{"compound": "scheelite-type strontium tungstate", "system": "+0.8% axial strain in the [110] direction", "method": "AM05", "calculated min. direct gap [eV]": 4.405}